Calculated properties

Formula; Symmetry; Case; Functional; Remark; Result
CaF2; Fm-3m; Cr migration by the interstitial mechanism, path: the lowest for long-range travel, charge +3; HSE06; not checked against measurements; "migration barrier 2.09 eV; migration volume (positive if pressure raises the barrier) 6.6 Å³"
TiC; Fm-3m, No. 225; interstitial Ge diffusion; RPBE on r2SCAN geometries; not checked against measurements; "migration barrier (in all three dimensions) 3.72 eV; solution energy at the highest saddle (against bulk Ge) 9.63 eV; energy of the true interstitial above the lowest form, where it takes a host atom's site 1.68 eV; migration barrier as a true interstitial, never resting on a host atom's site 2.04 eV"